First-principles data

[r²SCAN on HSE06 geometries] diamond cubic Si (Fd-3m), C on Si's site next to interstitial H, charge 0, spin 1/2, about C3v symmetry, nucleus: Si with 4 Si at 2.34 to 2.36 Å, 3.55 Å from the atom with the most spin, mean of 3 alike (remark: the isotropic part lacks core polarization): Si-29 contact hyperfine constant = -35.6 MHz, silicon-29 dipolar hyperfine coupling constant (A∥ − A_iso)/2 = -3.06 MHz